{"compound": "two-layer pseudowollastonite (monocalcium silicate)", "space_group": "C2/c, No. 15", "system": "substitutional iron on the silicon site (site 1 of 2), 1 in 6", "method": "r2SCAN meta-GGA", "substitution energy [eV]": 5.81}
{"compound": "InAl4P3Sb2", "space_group": "Cm, No. 8", "system": "substitutional carbon on the phosphorus site (site 3 of 3), 1 in 9", "method": "SCAN", "remark": "doubtful: it includes the strain energy of another functional's geometry", "substitution energy [eV]": 2.16}
{"compound": "Sr2Au", "space_group": "I4/mcm, No. 140", "system": "substitutional copper on the gold site, 1 in 8", "method": "DFT (PBEsol)", "substitution energy [eV]": 1.65}
{"compound": "Cs2NbClI5", "space_group": "I4mm", "system": "F substituting for Cl, 1 in 4", "method": "r2SCAN meta-GGA", "substitution energy [eV]": -1.98}
{"compound": "ScPt9Sn2", "space_group": "P4/mmm, No. 123", "system": "substitutional germanium on the tin site, 1 in 4", "method": "DFT (PBEsol)", "substitution energy [eV]": 0.57}
{"compound": "NiBi2", "space_group": "Pa-3, No. 205", "system": "substitutional arsenic on the bismuth site, 1 in 16", "method": "HSE06 hybrid DFT", "remark": "doubtful: it includes the strain energy of another functional's geometry", "substitution energy [eV]": -0.04}
{"compound": "TiTa5Al2C4", "space_group": "P-3m1", "system": "V substituting for Ta (site 2 of 3), 1 in 20", "method": "r2SCAN meta-GGA", "substitution energy [eV]": 0.25}
{"compound": "In4Ga4As3Sb5", "space_group": "Pmm2, No. 25", "system": "substitutional tin on the antimony site (site 2 of 5), 1 in 10", "method": "DFT (PBEsol)", "substitution energy [eV]": 0.43}